DFT results

amorphous-phase Ga₂O₃, Ga atom (with a share of the trapped electrons; neighbours O at 1.86, 1.93 and 2.11 Å; H at 2.04 Å; nearest metal Ga at 2.44 Å; 1.5 Å from the defect) at an O vacancy holding one H (charge -1; as H on metal; the missing O was bonded to 3 Ga; nearest metals Ga at 1.5 Å, Ga at 1.7 Å, Ga at 2.2 Å, Ga at 2.9 Å and Ga at 3.4 Å); r²SCAN (remark: such values missed their lab check; a learned potential made the glass; metals trap two of the electrons, and in HSE06 such forms are almost never as stable as charge +1; includes a lasting rearrangement of the glass); ⁷¹Ga quadrupole coupling constant (C_Q) -39.0 MHz; quadrupolar asymmetry 0.58
a-InGaZnO (In:Ga:Zn = 1:2:1), Ga atom (with a share of the trapped electrons; neighbours O at 1.90, 1.90 and 1.95 Å; nearest metal In at 2.60 Å; 2.38 Å from the defect) at interstitial H (charge -1; as a hydroxyl; nearest metals Ga at 2.4 Å, In at 2.5 Å, Ga at 2.8 Å, Ga at 2.9 Å and In at 3.0 Å); r²SCAN (remark: such values missed their lab check; a learned potential made the glass; it may ionize in a larger cell; metals trap two of the electrons, and in HSE06 such forms are almost never as stable as charge +1; includes a lasting rearrangement of the glass); ⁷¹Ga quadrupole coupling constant (C_Q) -18.0 MHz; quadrupolar asymmetry 0.70
amorphous In-Ga-Zn oxide (In:Ga:Zn = 1:3:2), Ga atom (bonded to 5 O; to 4 O without the defect; 3.92 Å from the defect) at an O vacancy holding one H (charge -1; as H on metal; the missing O was bonded to 1 In, 1 Ga and 1 Zn; nearest metals Zn at 1.5 Å, Ga at 1.6 Å, In at 2.4 Å, Ga at 3.1 Å and Zn at 3.3 Å); r²SCAN (remark: such values missed their lab check; a learned potential made the glass; the structure isn't a minimum in HSE06; metals trap two of the electrons, and in HSE06 such forms are almost never as stable as charge +1; the sign means little, as η is near 1); ⁷¹Ga quadrupole coupling constant (C_Q) 8.9 MHz; quadrupolar asymmetry 0.91
InGaZnO₄ (amorphous, quench rate = 3 K/ps), Ga atom (bonded to 4 O at 1.78 to 1.89 Å), no defects, quench #8; HSE06 on r2SCAN geometries (remark: such values missed their lab check; a learned potential made the glass); ⁷¹Ga quadrupole coupling constant (C_Q) 17.0 MHz
amorphous In-Ga-Zn oxide (In:Ga:Zn = 2:2:1), Ga atom (bonded to 4 O at 1.80 to 1.87 Å), defect-free, quenched sample 2; LAK on r2SCAN geometries (remark: such values missed their lab check; a learned potential made the glass; the sign means little, as η is near 1); ⁷¹Ga quadrupole coupling constant (C_Q) 14.6 MHz
In-Ga-O in the amorphous phase (In:Ga at. ratio 1:5), Ga atom (bonded to 4 O; 3.86 Å from the defect) at an O vacancy (charge +2; the missing O was bonded to 3 Ga; nearest metals Ga at 2.0 Å, Ga at 2.2 Å, Ga at 2.3 Å, Ga at 3.2 Å and Ga at 3.9 Å); LAK on r2SCAN geometries (remark: such values missed their lab check; a learned potential made the glass); ⁷¹Ga quadrupole coupling constant (C_Q) -18.3 MHz
In-Ga-O in the amorphous phase (In:Ga at. ratio 1:1), Ga atom (bonded to 4 O at 1.81 to 1.91 Å), no defects, quench #2; HSE06 on r2SCAN geometries (remark: such values missed their lab check; a learned potential made the glass); ⁷¹Ga quadrupole coupling constant (C_Q) -20.5 MHz
amorphous In-Ga-Zn oxide (In:Ga:Zn = 4:1:1), Ga atom (bonded to 5 O; 3.76 Å from the defect) at interstitial H (charge -1; as a hydroxyl; nearest metals In at 2.3 Å, Zn at 2.4 Å, In at 2.6 Å, In at 2.7 Å and In at 3.4 Å); r²SCAN (remark: such values missed their lab check; a learned potential made the glass; it may ionize in a larger cell; metals trap two of the electrons, and in HSE06 such forms are almost never as stable as charge +1; includes a lasting rearrangement of the glass); ⁷¹Ga quadrupole coupling constant (C_Q) 16.1 MHz; quadrupolar asymmetry 0.63
Ga-Zn-O in the amorphous phase (Ga:Zn at. ratio 5:1), Ga atom (neighbours O at 1.88, 1.91, 2.04 and 2.07 Å; H at 1.59 Å; nearest metal Ga at 2.90 Å; 1.58 Å from the defect) at an O vacancy holding one H (charge -1; as H on metal; the missing O was bonded to 3 Ga; nearest metals Ga at 1.5 Å, Ga at 1.7 Å, Ga at 1.9 Å, Ga at 3.3 Å and Ga at 3.5 Å); r²SCAN (remark: such values missed their lab check; a learned potential made the glass; metals trap two of the electrons, and in HSE06 such forms are almost never as stable as charge +1); ⁷¹Ga quadrupole coupling constant (C_Q) -23.4 MHz; quadrupolar asymmetry 0.69
a-InGaZnO (In:Ga:Zn = 3:1:1), Ga atom (bonded to 4 O; 3.59 Å from the defect) at an O vacancy (charge 0; the missing O was bonded to 3 In; nearest metals In at 1.7 Å, In at 1.8 Å, In at 2.2 Å, In at 3.2 Å and Ga at 3.6 Å); r²SCAN (remark: such values missed their lab check; a learned potential made the glass); ⁷¹Ga quadrupole coupling constant (C_Q) -17.8 MHz; quadrupolar asymmetry 0.44
amorphous Ga-Zn oxide (Ga:Zn = 1:1), Ga atom (bonded to 4 O; 3.64 Å from the defect) at interstitial H (charge -1; as H on metal; nearest metals Zn at 1.7 Å, Zn at 1.8 Å, Ga at 2.5 Å, Zn at 3.1 Å and Ga at 3.3 Å); r²SCAN (remark: such values missed their lab check; a learned potential made the glass; usually not the lowest form at this charge); ⁷¹Ga quadrupole coupling constant (C_Q) -11.4 MHz; quadrupolar asymmetry 0.68
In-Ga-O in the amorphous phase (In:Ga at. ratio 1:2), Ga atom (bonded to 4 O and 1 H; to 5 O without the defect; 1.91 Å from the defect) at an O vacancy holding two H (charge 0; as two H on metals; the missing O was bonded to 4 Ga; nearest metals Ga at 1.6 Å, Ga at 2.1 Å, Ga at 2.3 Å, Ga at 2.3 Å and Ga at 3.2 Å); HSE06 on r2SCAN geometries (remark: such values missed their lab check; a learned potential made the glass); ⁷¹Ga quadrupole coupling constant (C_Q) 16.2 MHz